DFT results

orthorhombic Sb2Se3 (No. 62), interstitial Ta atom by r2SCAN+rVV10 (remark: the spin is unsure; a lower state may be missing) → N_unpaired (q = +5) 0.0, N_unpaired (q = +1) 0.0, N_unpaired (q = -1) 0.0
ordered In0.25Al0.75P (No. 215), Ag substitutional on In, an ordered alloy by r2SCAN (remark: the spin is unsure) → N_unpaired (q = -1) 1, N_unpaired (q = -2) 0.0
Al7BN8 (Cm), Pt on B's site, an ordered alloy by r2SCAN (remark: the spin is unsure) → N_unpaired (q = +3) 0.0, N_unpaired (q = +2) 1, N_unpaired (q = +1) 2, N_unpaired (q = -2) 1, N_unpaired (q = -3) 0.0, on-site magnetic moment of Pt in the +2 charge state, integrated over the PAW sphere 0.41 μ_B
MgAl2O4 spinel (Fd-3m), Ta on Al's site by r2SCAN (remark: the spin is unsure) → N_unpaired (q = +2) 0.0, N_unpaired (q = +1) 1, N_unpaired (q = 0) 2, N_unpaired (q = -1) 3, on-site magnetic moment of Ta in the +1 charge state, integrated over the PAW sphere 0.72 μ_B, on-site magnetic moment of Ta in the 0 charge state, integrated over the PAW sphere 1.35 μ_B
Si2CN4 (Aea2), La on C's site by r2SCAN → N_unpaired (q = +3) 0.0, N_unpaired (q = +2) 1, N_unpaired (q = +1) 0.0, N_unpaired (q = 0) 1, N_unpaired (q = -1) 0.0, N_unpaired (q = -2) 1
zinc-blende GaP (F-43m), Rh on Ga's site by r2SCAN (remark: the spin is unsure) → N_unpaired (q = +2) 0.0, N_unpaired (q = +1) 1, N_unpaired (q = 0) 0.0, on-site magnetic moment of Rh in the +1 charge state, integrated over the PAW sphere 0.40 μ_B
rutile MgF2 (No. 136), interstitial Pt atom by r2SCAN (remark: the spin is unsure; a lower state may be missing) → N_unpaired (q = +4) 0.0, N_unpaired (q = +3) 1, N_unpaired (q = +2) 0.0, N_unpaired (q = +1) 1, N_unpaired (q = 0) 0.0, N_unpaired (q = -2) 0.0
YAG (Y3Al5O12) (Ia-3d), K on Al's site, on the 16a site with 6 O neighbours at a mean 1.92 Å by r2SCAN (remark: a lower state may be missing) → N_unpaired (q = -1) 1, N_unpaired (q = -2) 0.0